PET-OMAD-S (machine-learned potential) gives a 2D slab of Bi$_{2}$Sb$_{2}$SeTe$_{2}$S$_{3}$ a highest zone-centre vibration of the computed cell of 247.0 cm⁻¹.

r²SCAN gives F substituting for O in monoclinic NaOH in P21/m (under +0.75% of biaxial strain in the (010) plane, 25% F) a net spin moment of the cell of 1 μB and a largest spin moment on one atom of 0.364 μB.

PBE gives the (110) surface of Ta$_{2}$W in No. 123 (6.9 Å film) a mean distance to the nearest neighbour of 2.767 Å, a distance between the film's outermost nuclei of 4.532 Å and a shortest distance between two atoms of 2.742 Å.

PBEsol gives HfZrGeSi$_{3}$N$_{8}$ in No. 6 an energy of formation of -0.95 eV per atom.

PBEsol predicts that Cu substituting for Cd (CuCd) in Mg$_{3}$CdS$_{4}$ in No. 160 (under -1.5% of biaxial strain in the (111) plane, 1 in 4) (remark: doubtful) has a net spin moment of the cell of 0.999 μB.

PBEsol gives neutral W on the Mo site (WMo) (site 1 of 2) in TaWMo$_{2}$P$_{4}$ in No. 38 (24-atom cell) a density of states within about 0.4 eV of the Fermi level of 0.438 states/eV per atom.

PBE predicts that Cd$_{4}$Te$_{3}$Se in No. 215 has a density of 5.478 g/cm³, a mean distance to the nearest neighbour of 2.772 Å, a lattice constant a of 6.513 Å, a mean distance from Te to its 4 nearest neighbours of 2.854 Å and a mean distance from Se to its 4 nearest neighbours of 2.723 Å.

LDA gives Ag2Cu3Cl4Br in R3m (remark: doubtful: it includes the strain energy of another functional's geometry) an energy of formation of -0.47 eV per atom.

PBEsol predicts that the neutral Na vacancy (VNa) (next to 3 Br, 3 N and 3 Na) in Na$_{2}$NBr in No. 187 (32-atom cell) has a density of states within about 0.4 eV of the Fermi level of 0.315 states/eV per atom.

PBEsol predicts that P substituting for Si (site 1 of 2) in SnSiC2 in P3m1 (1 in 8) (remark: doubtful) has a substitution energy of 1.85 eV.

PET-MAD-S 1.6 (machine-learned potential) predicts that SnSi$_{5}$ in No. 119 has a volume of 22.3 Å³ per atom.

PBE predicts that a neutral Si vacancy in WGeSi in I4mm (27-atom cell, from the pure elements) (remark: doubtful: it includes the strain energy of another functional's geometry) has a defect formation energy of 1.56 eV.

LDA gives the (110) surface of Au in Fm-3m (11.4 Å film) a density of states within about 0.2 eV of the Fermi level of 0.355 states/eV per atom.

PBEsol gives the (110) surface of Fe2PtPd in Pmmm (6.5 Å film) a net moment of 1.72 μB per atom.

PBE+D3 gives the (100) surface of monoclinic gallia (6.0 Å film) (remark: doubtful: it includes the strain energy of another functional's geometry) a surface energy of 0.64 J/m².

PBE predicts that the (100) surface of CeGa2Al2 in I4/mmm (4.2 Å film) (remark: doubtful) has a density of states within about 0.2 eV of the Fermi level of 2.225 states/eV per atom and a spin polarisation near the Fermi level of 69.17 %.